First-principles data

Crystal & Case & Theory & Remark & log10 of net reaction events per site per second at 150 °C, disregarding competing reactions & log10 of net reaction events per site per second at 250 °C, disregarding competing reactions & log10 of net reaction events per site per second at 350 °C, disregarding competing reactions & log10 of net reaction events per site per second at 450 °C, disregarding competing reactions \\
\hline
clean (110) surface of tungsten & reaction C4H10N* + H2 → BuNH2 + H* at a full inhibitor layer of butylamine (bound by BuNH2 → C4H10N* + ½ H2; 6.1 per nm²), A = 1.48 nm², P = 10 Pa & transition-state theory on r²SCAN+rVV10 & this method missed its lab check on layers' densities and losses; a higher saddle may lie on the way; the loss may only thin the layer & -9.8 & -5.5 & -2.5 & -0.5 \\